Ga4CdSb4S (R3m)
functional: r2SCAN+rVV10
rms atomic displacement of cadmium per Cartesian direction at 298 K: 0.129 Å
rms atomic displacement of gallium per Cartesian direction at 298 K: 0.112 Å
rms atomic displacement of antimony per Cartesian direction at 298 K: 0.105 Å
rms atomic displacement of sulfur per Cartesian direction at 298 K: 0.110 Å

PtHgSr3O6 (R-3c)
functional: r2SCAN
Hg NQCC (absolute value): 190 MHz
highest zero-field quadrupole resonance frequency of the Hg nuclei: 95.2 MHz

Zn7AuSr2 (P-4m2), 197Au nuclear gamma resonance (NGR) spectrum
functional: r2SCAN
quadrupole splitting ΔE_Q of Au: 1.14 mm/s
gold electric field gradient (V_zz): 10.8 ×10²¹ V/m²
η of the EFG at Au: 0.00

IrFe4MnSi2 (P-4m2)
functional: r2SCAN+SOC
orbital contribution to the Mn magnetic moment with spins oriented along the c axis: 0.008 μB
orbital contribution to the Ir magnetic moment with spins oriented along the c axis: -0.008 μB
Mn orbital magnetic moment (spin quantization axis along a): 0.014 μB
Ir orbital magnetic moment (spin quantization axis along a): -0.008 μB

L-SbOF (Pnma), S on F's site
functional: r2SCAN+rVV10 with HSE06 band edges
remark: further charges may be stable
(3+/+) level relative to the valence band maximum: 0.53 eV

IrRhCaSi2 (I-4m2)
functional: r2SCAN
iridium electric field gradient (V_zz): 3.45 ×10²¹ V/m²
η of the EFG at Ir: 0.00

MgPtZn2 (Pnma)
functional: r2SCAN
platinum electric field gradient (V_zz): 17.2 ×10²¹ V/m²
η of the EFG at Pt: 0.62

CuIrZr (Cmcm), 193Ir nuclear gamma resonance (NGR) spectrum
functional: r2SCAN
quadrupole splitting ΔE_Q of Ir: -1.50 mm/s
iridium electric field gradient (V_zz): -9.73 ×10²¹ V/m²
η of the EFG at Ir: 0.08

sodium chloride (001)/aluminum(111) interface
functional: r2SCAN+rVV10
film–substrate separation: 3.45 Å

URbS2 (R-3m)
functional: r2SCAN+rVV10
average Rb Bader charge: 0.79 e
average U Bader charge: 1.91 e
average S Bader charge: -1.35 e

CuPt12Co3 (P4/mmm)
functional: r2SCAN+SOC
MAE density: 0.52 MJ/m³
E_MAE: 0.25 meV per magnetic atom
anisotropy field: 2.7 T
magnetic hardness parameter κ: 1.67
upper bound on (BH)_max: 46 kJ/m³

Ca4GeSi (R-3m)
functional: HSE06+SOC
intrinsic thermopower at 600 K: -658 μV/K
intrinsic thermopower at 900 K: -445 μV/K

Sr2Zn2As3 (C2/m)
functional: HSE06+SOC
intrinsic Seebeck coefficient at 300 K with DOS scattering: -798 μV/K

Rh3Te2 (Cmcm)
functional: r2SCAN
hyperbolic bandwidth: 0.00 eV

PtPd2Nb (Pmmn)
functional: r2SCAN
Pd NQCC (absolute value): 4.80 MHz
highest zero-field quadrupole resonance frequency of the Pd nuclei: 1.28 MHz
platinum electric field gradient (V_zz): 19.6 ×10²¹ V/m²
η of the EFG at Pt: 0.65

TaGaSr2O6 (I4/m), for T = 300 K
functional: r2SCAN
median mean free path Λ of thermal energy carriers: 2.2 nm
thermal-conductivity-weighted median phonon lifetime: 0.78 ps